monoclinic Ca5SrP3At3 [Cm, monoclinic]; DFT-r2SCAN; mean distance from Sr to its 3 nearest neighbours: 3.006 Å; mean distance from Ca to its 3 nearest neighbours: 2.872 Å